Calculated properties

According to HSE06 ΔSCF on r²SCAN+rVV10 geometries, a surface O atom (bonded to H and Si, and to In of the adsorbate; 0.1 Å above the adsorbate-free surface's top heavy atom) beside the adsorbed product of the step In-O-H* + Hf(NMe2)4 → In-O-Hf(NMe2)3* + HNMe2 (earlier: InMe3 binds at O-H and loses Me as CH4, then H2O replaces the grafted group's Me with OH, releasing CH4 (twice)) on (101) face of alpha-cristobalite SiO2 carrying 4.9 hydroxyls per square nanometre as single silanols (coverage 0.61 per nm²) (remark: its lab check passed, but had no case like this; the product may have lower forms) has an O 1s binding energy (referenced to the vacuum level of the adsorbate-free surface, calibrated to one measured line) of 539.14 eV and a binding energy offset of the oxygen 1s photoemission peak from the substrate's own peak of 1.19 eV.